Simulation summary

formula, space group, functional, computed lowest direct band-gap energy E_dir [eV]
In₂GaAlS₆, #8, PBEsol, 1.320